First-principles data

Q: What does rev-vdW-DF2 give for CH3CHCH2 on the (0001) surface of cobalt?
A: The closest C(ads)–Co(surf) contact is 2.02 Å, the maximum C-H bond length within the adsorbate is 1.13 Å and the length of the longest C-C bond within the adsorbed species is 1.51 Å.